{"formula": "amorphous phase of In-Ga-Zn-O with 1:3:6 cation stoichiometry", "case": "O atom (bonded to 1 In and 3 Zn at 1.94 to 2.29 Å), undefected host, quenched structure no. 7", "xc": "r2SCAN with semicore states", "remark": "such values missed their lab check; a learned potential made the glass", "¹⁷O quadrupolar coupling constant C_Q [MHz]": 2.86}
{"formula": "amorphous In-Ga-Zn oxide (In:Ga:Zn = 2:3:1)", "case": "O atom (neighbours Ga at 1.82 Å (which has 4 O), Zn at 1.94 Å (4 O), In at 2.08 Å (5 O)), defect-free, quenched sample 8, 1 eV broadening, energy scale calibrated to ZnO's measured peak", "xc": "r2SCAN with half a core hole", "remark": "not checked against measurements; a learned potential made the glass", "O K-edge XANES peak height (absolute cross section, peak 1 of 4) [Mb]": 0.99, "oxygen K-edge photoabsorption cross section at peak 2 of 4 [Mb]": 0.76, "O K-edge absorption cross section at the 3rd of 4 peaks [Mb]": 0.62, "O K-edge absorption cross section at the 4th of 4 peaks [Mb]": 0.54}
{"formula": "W self-diffusion along the coincidence interface of W(001) with TiN(001)", "case": "8:9 lattice match, 45° rotation, strains of -0.2% and -0.2% in TiN", "xc": "RPBE", "remark": "the same calculation in r2SCAN missed its lab check; an idealized interface", "W vacancy formation energy [eV]": 0.34, "W self-interstitial formation energy [eV]": 0.82}
{"formula": "GaN with SiO2 films on its polar faces", "case": "O atom (bonded to 1 Si at 1.62 Å and 1 Ga at 1.82 Å with an angle of 125°; 2.7 Å from the defect's centre; 1.0 Å into the amorphous SiO2 from the interface at the Ga face (0001) of GaN) at an O vacancy (charge 0; 0.7 Å into the amorphous SiO2 from the interface at the Ga face (0001) of GaN) in a stack", "xc": "HSE06 ΔSCF", "remark": "atoms' shifts narrowly missed their lab check; one small model of the interface", "O 1s binding energy shift relative to the average inside the defect-free amorphous SiO2 [eV]": -1.75}
{"formula": "titanium trialuminide (Al3Ti)", "sg": "I4/mmm", "case": "vacancy-O pair (Vac_{Al}–O_{i}), vacancy on the 2b Al site, in a hole beside the vacant site, D022 structure", "xc": "r2SCAN", "relaxation volume in a 256-site supercell [Å3]": 3.0, "d_min(defect–Al) [angstrom]": 1.94, "O defect to vacant-site-center distance [angstrom]": 2.01, "Bader charge of the O defect atom [e]": -1.68}
{"formula": "hydroxylated monoclinic HfO2(-111), with 2.3 terminal OH and 2.3 bridging OH per nm²", "case": "Ge atom (in Cl3Ge; bonded to 3 Cl, and to 3 O of the surface) of reacted GeCl4 (split into Cl3Ge (on Hf and O) and Cl (on Hf)), coverage 0.76 per nm²", "xc": "PBEsol ΔSCF on r2SCAN+rVV10 geometries", "remark": "its lab check passed, but had no case like this; a 3p hole stands in for the 3d one; other products may be lower", "Ge 3d5/2 core ionization energy (relative to the vacuum level of the surface with no adsorbate, calibrated using one experimental peak) [eV]": 36.64}
{"formula": "CHF3 adsorbed on Si0.5Ge0.5(100), with OH on each dimer's Si and H on its Ge, on alternate sides of the row", "case": "coverage 0.82 per nm², intact", "xc": "HSE06-D3//r2SCAN+rVV10", "remark": "not checked against measurements; one random arrangement of the alloy", "energy of adsorption, negative when adsorption is favorable [eV]": -0.28}
{"formula": "zinc telluride (ZnTe)", "sg": "F-43m", "case": "H-vacancy pair (H_{i}–Vac_{Zn}), most stable configuration of each charge state", "xc": "HSE06", "remark": "not checked against measurements", "charge-state -1 relaxation volume, Fermi level pinned to the valence band edge [Å3]": -7.5, "relaxation volume for q = -1, EF at the CBM [Å3]": -25.0, "slope of defect formation energy vs. (001) biaxial tensile strain, charge state -1, Fermi level at VBM [meV/%]": 21, "strain derivative of the defect formation energy for uniaxial stress along [110] (tensile strain positive), charge state -1, EF at the VBM, minimum over defect orientations [meV/%]": 5, "max. dE_f/dε over orientations (uniaxial stress ∥ [110], tensile ε > 0, q = -1, EF = E_VBM) [meV/%]": 15}
{"formula": "bixbyite indium(III) oxide", "case": "N-Mg pair (N_{O}–Mg_{In}), charge +1, spin 1/2, on the In site with 6 O at a mean 2.19 Å, about C1 symmetry, nucleus: N with 1 O at 1.37 Å, 2 In at 2.27 to 2.29 Å and 1 Mg at 2.34 Å, part of the defect and with the most spin", "xc": "r2SCAN on HSE06 geometries", "remark": "in a test radical the isotropic part was over 25% off the all-electron value", "¹⁴N isotropic hyperfine coupling constant [MHz]": 50.3, "¹⁴N anisotropic hyperfine constant b (A∥ = a + 2b) [MHz]": 35.0}
{"formula": "diamond cubic silicon", "sg": "Fd-3m", "case": "Fe-B pair (Fe_{i}–B_{Si}), charge +1, Cs but nearly C3v symmetry, local vibrational mode: the 2nd highest of 2", "xc": "r2SCAN", "KE(defect B)/KE(mode)": 0.69, "kinetic energy fraction of the mode localized on a Si neighbor at 2.12 Å from the defect B": 0.15, "higher of the kinetic energy distribution (KED) fractions for the 2 silicon atoms 2.15 Å from the defect's boron": 0.04, "squared amplitude of the normalised mass-weighted eigenvector on a Si atom 2.15 Å from the defect B, smaller of 2 such values": 0.04, "angle between ⟨111⟩ and the displacement of the defect B atom [degrees]": 25}
{"formula": "individual Pb atom on the (110) surface of Ta", "xc": "transition-state theory on r2SCAN+rVV10", "remark": "this method missed its lab check on barriers; only a scale, as the barrier is under 3 kT", "Γ_hop per path in the easiest direction at 250 °C [s⁻¹]": 4e+10, "Γ_hop per path in the easiest direction at 400 °C [s⁻¹]": 7.4e+10}
{"formula": "a regular Si-Si bond near the interface of SiO2 on Si0.5Ge0.5(001) strained to Si", "case": "1.6 Å into the Si0.5Ge0.5 from interface 1, total charge 0, reaction: Si-Si + HCl → Si-Cl + H-Si", "xc": "RPBE", "remark": "one path at one site in one model; more than one step, with one saddle converged; not checked against measurements", "energy at the top of the minimum-energy path relative to the unreacted neutral site and isolated HCl [eV]": 2.60}
{"formula": "Mo(CH2CHCHCH2)3* dissociation to Mo(CH2CHCHCH2)2* + CH2CHCHCH2* on CH2CHCHCH2-precovered Mo(110) (1.7 CH2CHCHCH2 nm⁻²)", "case": "1.75 nm² surface supercell", "xc": "harmonic transition-state theory on optB88-vdW//rev-vdW-DF2", "remark": "the same calculation in rev-vdW-DF2 missed its lab check on clean surfaces' barriers; the barrier may be far too high, as the path may not begin at the reactant's lowest pose; a lower path, on which other bonds change too, may exist; only an estimate, as no saddle converged; may be too fast, as any rise to the separated fragments isn't counted", "log₁₀ of the forward rate constant kf (s⁻¹) at 200 °C": -11.6, "log₁₀ of the forward rate constant kf (s⁻¹) at 300 °C": -7.1, "log₁₀ of the forward rate constant kf (s⁻¹) at 400 °C": -4.0}
{"formula": "hydroxylated α-cristobalite SiO2(101) (single silanols, 4.9 OH/nm²)", "case": "reaction O-AlMe2* + H2O2 → O-AlMe(OOH)* + CH4 (co-reactant's ligand exchange; following O-H* + AlMe3 → O-AlMe2* + CH4; the grafted Al is bonded to one O and one OH of the surface), 1.63 nm² surface cell", "xc": "r2SCAN+rVV10", "newly formed Al–O bond distance in the final state [angstrom]": 1.79, "newly formed H–O bond distance in the final state [angstrom]": 0.98}
{"formula": "an O vacancy with added 2 H near the interface of HfSiO4 on Si(001)", "case": "0.4 Å into the amorphous HfSiO4 from interface 1, the upper (001) face of Si against HfSiO4", "xc": "r2SCAN", "remark": "one site in one model; the passivant doesn't stay bonded at the defect; its depth differs with its charge; the same calculation in HSE06 missed its lab check", "E(+2/0) − EV, with EV of Si [eV]": 0.23}
{"formula": "RuCl4* + H* → RuCl3* + HCl* step on Al-terminated RuAl(100) bearing a H precoverage of 16.7 atoms per nm²", "case": "1.07 nm² surface supercell", "xc": "rev-vdW-DF2", "remark": "this method missed its lab check on clean surfaces' barriers; the barrier may be too high, as the path starts above the reactants' lowest state; the layer rearranges into a higher form than its reference, and a lower one may exist; only an estimate, as no saddle converged; the clean surface's value is doubtful; further bonds break past the saddle", "difference in gas-referenced transition-state energy between the covered and clean surfaces (covered − clean) [eV]": 1.03}